Computed values

| Crystal | Space group | Case | Functional | Result |
|---|---|---|---|---|
| Li7Ba6Cu3MgGe4Si2S24 | No. 3 | P_S defect | the study of a defect (r2SCAN, against HSE06's band edges) | acceptor PL peak energy 1.13 eV; ΔE_f of the defect at midgap under optimal growth conditions for its formation 1.38 eV |
| Na4Zn3Se5 | No. 62 | As_Se defect | the study of a defect (r2SCAN, against HSE06's band edges) | acceptor PL peak energy 0.85 eV; ΔE_f of the defect at midgap under optimal growth conditions for its formation 1.01 eV |
| Cs2MgHg2S4 | No. 72 | P_S defect | r2SCAN+rVV10, against HSE06's band edges | acceptor PL peak energy 1.37 eV; classical energy barrier to non-radiative capture at the defect 0.63 eV |